tetragonal SrTiO₃ in I4/mcm, #140, Ir-for-Ti substitution, charge +1, spin 1, about C1 symmetry, nucleus: Ir with 6 O at 1.88 to 1.98 Å, part of the defect and with the most spin
functional: DD-PBE0 on HSE06 geometries
remark: transition-metal guests' couplings missed their lab check; some of the distortion may be the host's own; the orbital term is left out, and may be large; the isotropic part lacks core polarization
anisotropic ¹⁹³Ir hyperfine constant b (A∥ = a + 2b): 10.1 MHz

β-Si3N4 in P63/m, interstitial Ir, charge 0, spin 1/2, about C1 symmetry, nucleus: Ir with 3 N at 2.23 to 2.43 Å and 1 Si at 2.34 Å, part of the defect and with the most spin
functional: DD-PBE0 on HSE06 geometries
remark: transition-metal guests' couplings missed their lab check; the orbital term is left out, and may be large; the isotropic part lacks core polarization
anisotropic ¹⁹³Ir hyperfine constant b (A∥ = a + 2b): -14.5 MHz

4H-SiC in P63mc, Ir on Si's site, 4H polytype, charge 0, spin 1/2, on the hexagonal site of Si, about Cs symmetry, nucleus: Ir with 4 C at 1.99 to 2.05 Å, part of the defect and with the most spin
functional: DD-PBE0 on HSE06 geometries
remark: transition-metal guests' couplings missed their lab check; the orbital term is left out, and may be large; the isotropic part lacks core polarization
anisotropic ¹⁹³Ir hyperfine constant b (A∥ = a + 2b): 26.3 MHz